First-principles data

When the Ti-Ta compound Ti2Ta3 (C2/m) is calculated with r2SCAN, the softest optical mode frequency at q = 0 (negative if unstable) is 55.41 cm^-1.

We ran PBEsol on Cu2CaCl4 (P-42m) and found that its ε_s is 6.7.

When zinc-blende GaN (F-43m) ([110]–[001] shear strain: +2.4%) is calculated with PBEsol, the elastic strain energy is 3.085 meV per atom and the shear component of the stress tensor is 3.618 GPa.

When Cu2K2SSe (Amm2) is calculated with HISS+SOC, the theoretical minimum direct energy gap is 3.039 eV.

When GaFe3 (Fm-3m) is measured, the ordered moment is 1.5 μB (for Fe, 298 K, site A). When D03 GaFe3 (Fm-3m) is calculated with LDA, the mean density of states in a window of roughly ±0.2 eV centred on E_F is 0.948 states/eV per atom, the mean carrier speed at the Fermi energy is 2.151 10⁵ m/s, the spin polarization ratio near the Fermi energy is -9.45 % and the largest atomic spin magnetic moment is 2.308 μB.

We ran LDA on tantalum cadmium iodide (TaCdI4) (C2/m) (remark: doubtful: it includes the strain energy of another functional's geometry) and found that its enthalpy of formation is -0.58 eV per atom.

When silver silicide (AgSi) (P21/m) is calculated with HSE06 (remark: doubtful: it includes the strain energy of another functional's geometry), the enthalpy of formation is 0.32 eV per atom.

We ran vdW-DF-C09 on Ga7P2AsSb4 (R3m) (remark: doubtful: it includes the strain energy of another functional's geometry) and found that its enthalpy of formation is -0.16 eV per atom.